{"formula": "gaseous In(iPr-fmd)2", "case": "name: bis(N,N'-diisopropylformamidinato)indium", "xc": "binary-encounter-Bethe (BEB) theory on Hartree-Fock orbitals with an ωB97M-V threshold", "remark": "not checked against measurements", "total electron-impact ionization cross section at 8 eV [Å²]": 0.378, "total electron-impact ionization cross section at 10 eV [Å²]": 1.23, "total electron-impact ionization cross section at 12 eV [Å²]": 2.38, "total electron-impact ionization cross section at 15 eV [Å²]": 6.03, "total electron-impact ionization cross section at 20 eV [Å²]": 15.8, "total electron-impact ionization cross section at 30 eV [Å²]": 30.7}
{"formula": "free pair of neutral helium and niobium atoms", "case": "lowest electronic state found", "xc": "scalar-relativistic r2SCAN", "energy of the next electron configuration found above the lowest (0.9 Å apart) [eV]": 0.24, "energy of the next electron configuration found above the lowest (1 Å apart) [eV]": 0.39, "energy of the next electron configuration found above the lowest (1.1 Å apart) [eV]": 0.53, "energy of the next electron configuration found above the lowest (1.2 Å apart) [eV]": 0.66, "energy of the next electron configuration found above the lowest (1.3 Å apart) [eV]": 0.77, "energy of the next electron configuration found above the lowest (1.4 Å apart) [eV]": 0.86}